DFT results

[r2SCAN meta-GGA] InGaZnO4 (amorphous), Ga atom (bonded to 4 O; 3.95 Å from the defect) at an O vacancy (charge 0; the missing O was bonded to 2 In, 1 Ga and 1 Zn; nearest metals In at 1.8 Å, Zn at 1.9 Å, Ga at 2.2 Å, In at 2.7 Å and Zn at 3.2 Å) (remark: not checked against measurements; a learned potential made the glass; with the core hole its sign may differ): Ga 1s binding energy shift in the initial-state approximation, relative to the Ga mean in the pristine film = -0.17 eV, Ga 1s BE shift (initial state only, same atom, defective minus pristine) = -0.08 eV